DFT results

According to r2SCAN, polar orthorhombic (Pca21) Hf0.5Zr0.5O2 with Ba on 6.25% of the cation sites and compensating vacancies on 3.12% of the O sites ((001) film at 0% biaxial strain, one quasi-random Hf15Zr15Ba2O62 cell, uniform polarization reversal with oxygen crossing the cation planes, through Pbcm) (remark: not checked against measurements) has a transition-state energy for polarization switching, relative to the initial polar state of 136.6 meV per formula unit, a ΔE between final and initial polarization states, E_final − E_initial, with dopants kept on their original sites of 0.2 meV per formula unit and a ferroelectric polarization Ps along c, half of the total reversal 2P_s of 61.8 μC/cm2.